Calculated properties

With PBE, we obtain for Y6O8Cl (space group P1) (far pair) an E_int of the pair (< 0 for attraction) of 0.479 eV.
Calculations on B replacing Si (site 1 of 2) in ordered Sn0.1Si0.4Ge0.5 (space group #119) (sublattice concentration 1/12) with PBE yield a ΔE_sub of 0.86 eV.
Calculations on the Fe-Pt-Ni compound Fe2PtNi9 (space group #123) with PBEsol (remark: doubtful: it includes the strain energy of another functional's geometry) yield an E_form of -0.06 eV per atom.
With PBE+D3, we obtain for zinc tin bromide (ZnSnBr6) (space group #146) a second-order elastic constant C33 of 27.16 GPa, a second-order elastic constant C44 of 6.10 GPa and a Poisson's ratio (Hill) of 0.275.
With LDA, we obtain for a neutral Al-on-Ga antisite in GaAlO3 (space group R3c) (40-atom cell, from the pure elements) (remark: doubtful: it includes the strain energy of another functional's geometry) an E_f of -2.98 eV.
Calculations on a neutral Te vacancy defect in ordered GaTe0.25Se0.5S0.25 (space group #156) (32-atom cell, chemical potentials of the pure elements) with PBE+D3(BJ) (remark: doubtful) yield an E_f of 1.70 eV.
Calculations on Cs2Pb2IBr5 (space group I4/mmm) with PBE+D3(BJ) yield a m_h* (harmonic average over directions) of 0.159 m_0.
Calculations on cubic zirconium(III) nitride with WC yield a DOS within ~0.4 eV of E_F of 0.337 states/eV per atom.
With LDA, we obtain for Cl replacing S in a sheet of moly disulfide (7.14% Cl-doped) (remark: doubtful: the moment doesn't fit the electron count, so bands are partly filled on this k-mesh) a total spin magnetic moment of the cell of 0.556 μ_B and a largest on-site spin moment of 0.140 μ_B.
With LDA, we obtain for a 2D sheet of r-boron nitride (space group #160) (2-layer) (remark: doubtful) a VBM depth below vacuum of 5.99 eV.
With PBE, we obtain for a (11-20) slab of calcium subnitride (space group #166) (3.6 Å thin film) (remark: doubtful) a DOS within ~0.2 eV of E_F of 0.351 states/eV per atom.
With PBEsol, we obtain for the (11-20) surface of HgZnSeTe (space group P3m1) (4.3 Å film) a conduction band minimum below the vacuum level of 3.64 eV.